Calculated properties

formula; symmetry; case; theory; remark; m_e* [m₀]
SnSSe; #9; +1.6% [010] uniaxial strain, lateral dimensions fixed; GGA-PBEsol; -; 0.23
BaSr3F8; R-3m; +1% biaxial strain in the (0001) plane, other dimensions held; GGA-PBEsol; -; 0.50
Na₂Hf₃Cl₈; #160; -; rev-vdW-DF2; -; 0.74
MgZnO₂; #123; +1% uniaxial strain parallel to [100]; DFT-LDA; -; 0.25
ScGa₂AlSe₆; #146; -; GGA-PBEsol; -; 0.09
In4AlPAs4; Cm; -3% biaxial strain in the (010) plane, other dimensions held; GGA-PBEsol; -; 0.04
HfPtS₄; #10; -; r2SCAN+rVV10; -; 0.44
HfZr₃O₈; #115; -2.4% isotropic strain within the (001) plane; GGA-PBEsol; -; 0.90
RbMg₂AsSe; #119; -; GGA-PBE; -; 0.14
ScLuBiAlO₆; #146; -; GGA-PBE; -; 1.25
PbCdSSe; #156; +1% uniaxial strain parallel to [112̄0]; GGA-PBEsol; doubtful; 0.28
Pb7S6Se; C2/m; -1% uniaxial strain along [001]; mBJ; -; 0.21
h-BN; P63/mmc; -; non-SCC DFTB+LJ (tight binding); -; 0.57
Cd₅S₄Se; #44; -2.4% uniaxial strain parallel to [001]; GGA-PBEsol; -; 0.10
Al₂NP; #187; -; PBE+D3(BJ); -; 0.13
B₅P₃As₂; #160; -; GGA-PBEsol; -; 0.32
ZrS₂; #29; -0.75% uniaxial strain parallel to [100]; GGA-PBEsol; -; 0.86
PbIn₂ZrO₆; #155; -; r²SCAN; -; 0.86
Ga₅AlN₆; #146; -; DFT-LDA; -; 0.20
PbO; #64; -; DFT-LDA; -; 0.26
Al₂BP₃; #156; lattice fixed to that of Ga₂BP₃; DFT-LDA; -; 0.33
Cs2PNO6; Pm; -; GGA-PBEsol; -; 1.03
Sn₂ZrHfO₆; #160; -; GGA-PBEsol; -; 0.40
LuAl3O6; R3; -; PBE+D3; -; 0.37
InScO₃; #160; -; GGA-PBEsol; -; 0.29
Ba2CaWS6; I4/m; -1% biaxial strain in the (001) plane; GGA-PBEsol; doubtful: the gap is so narrow that the bands may be inverted; 0.39
Th₂N₂Te; #139; -; GGA-PBEsol; -; 0.48
Si₂CO₆; #21; -; GGA-PBEsol; -; 0.54
TiZrO4; Pc; -; GGA-PBEsol; doubtful; 1.80
K₂TaNbO₆; #99; -; vdW-DF-C09; doubtful; 0.39
rutile-type VF₂; -; -0.5% isotropic strain within the (001) plane; GGA-PBE; -; 0.58
InGa₂AlO₆; #146; -; GGA-PBE; -; 0.24